At the PET-OMat-S (machine-learned potential) level, a 2D sheet of MgSnSSe (in-plane strain: +2.25%, biaxial) shows a lowest Γ-point phonon frequency excluding acoustic modes (imaginary reported as negative) of 29.25 cm-1. At the rVV10 level, C10H8BrSb3O2 [P2_1/m, monoclinic] shows a lowest Γ-point phonon frequency excluding acoustic modes (imaginary reported as negative) of -195.0 cm-1. At the DFT (PBEsol) level, GaRh2YGe [P4/nmm, tetragonal] shows a lowest Γ-point phonon frequency excluding acoustic modes (imaginary reported as negative) of 56.88 cm-1. According to SG4, Ca8Ir [Fm-3m] has a lowest Γ-point phonon frequency excluding acoustic modes (imaginary reported as negative) of 60.63 cm-1.